Simulation summary

Formula, Space group, Theory, Calculated band gap [eV]
tetragonal Ga2 La1 Zr2, I4/mmm, HSE, 0.00